DFT results

Calculations on a Lu–Nb defect pair (Lu(Hf)–Nb(Hf)) in baddeleyite-type hafnium oxide (charge -1, spin 1/2, about C1 symmetry, nucleus: O with 1 Hf at 2.01 Å, 1 Nb at 2.02 Å and 1 Lu at 2.25 Å, 2.02 Å from the atom with the most spin) with PBEsol on HSE06 geometries yield a ¹⁷O isotropic hyperfine coupling constant of 4.45 MHz, a ¹⁷O dipolar hyperfine coupling T (A∥ = a_iso + 2T) of -4.38 MHz, a CQ(¹⁷O) of -1.49 MHz and a spin density integrated over the atom's Voronoi cell of 0.042 electrons.